formula & space group & functional & DOS at the Fermi level [per eV per atom] \\
\hline
LaAg$_5$Al$_7$ & Imm2 & r²SCAN & 0.25 \\
YPt4In6 & I-42m & r²SCAN & 0.18 \\
MgAuGa$_5$ & P4/mmm & r²SCAN & 0.36 \\
ordered Zr$_{0.5}$Ti$_{0.5}$W$_2$ & F$\bar{4}$3m & r²SCAN & 0.38 \\